PBE+D3 gives α-uranium disilicide a spin magnetic moment of U of 1.51 μB.
RPBE gives UB4 (uranium tetraboride) [P4/mbm, tetragonal] a spin magnetic moment of U of 1.13 μB.
HSE06 gives UO2 (uranous oxide) [Fm-3m, cubic] a spin magnetic moment of U of 1.71 μB. In the lab, UO2 (Fm-3m) shows an ordered moment of 1.8 μB (fluorite, for U, 0 K).
optB88-vdW predicts that UAs2 [P4/nmm] has a spin magnetic moment of U of 1.57 μB. As measured, it has an ordered moment of 1.6 μB (tetragonal, for U, neutron diffraction).
r²SCAN-L gives cubic uranium(III) nitride a spin magnetic moment of U of 1.49 μB. As measured, it has an ordered moment of 0.75 μB (NaCl type, for U, extrapolated to 0 K, neutron diffraction).
revPBE predicts that URu2Si2 [I4/mmm, tetragonal] has a spin magnetic moment of U of 1.89 μB. Measurements on it find an ordered moment of 0.03 μB (CeCu2Si2 type, for U).
PBEsol gives UAl3 [Pm-3m] a spin magnetic moment of U of 1.87 μB.
PBE gives UO (uranium(II) oxide) [Fm-3m, cubic] a spin magnetic moment of U of 1.54 μB.